First-principles data

* triclinic TaVSe5 (space group P-1, No. 2): PET-MAD-S 1.6 (machine-learned potential) Hill-averaged shear modulus GH 42.12 GPa, VRH Young's modulus 98.59 GPa, νH 0.171, longitudinal sound speed in the polycrystalline material 3.966 km/s, transverse acoustic velocity vT in polycrystalline form 2.500 km/s, Debye temperature (elastic) 292.1 K
* rhombohedral BaCaCuIn (space group R3m, No. 160): PET-OMat-S (machine-learned potential) Hill-averaged shear modulus GH 7.65 GPa, VRH Young's modulus 20.17 GPa, C11 43.25 GPa, C12 22.90 GPa, C13 14.83 GPa, C33 14.23 GPa
* tetragonal VNi (space group P4/mmm, No. 123): PET-OMat-S (machine-learned potential) Hill-averaged shear modulus GH 86.93 GPa, VRH Young's modulus 226.8 GPa, C11 357.9 GPa, C12 95.64 GPa, C13 123.5 GPa, C33 339.7 GPa
* monoclinic Sr9PN5 (space group Cm, No. 8): PBEsol Hill-averaged shear modulus GH 18.38 GPa, VRH Young's modulus 48.48 GPa, highest Γ-point phonon frequency of the simulation cell 462.1 1/cm, ΔE_mix vs. C2/m Sr3N2 and C2/m Sr3P2 25.22 meV/atom, νH 0.319, longitudinal sound speed in the polycrystalline material 3.993 km/s